crystal & functional & n-type DOS effective mass [m_0] & effective density of states at the conduction band edge at 300 K [cm⁻³] & separation between the lowest conduction band and the next one of the same spin [eV] & ΔE from CBM to opposite-spin CBM [eV] & effective mass of holes [m_0] & valence-band density-of-states effective mass [m_0] \\
\hline
orthorhombic ErMnO$_3$ & r²SCAN+U & 1.9 & 6.8e+19 & 0.36 & 1.90 & 2.6 & 2.7 \\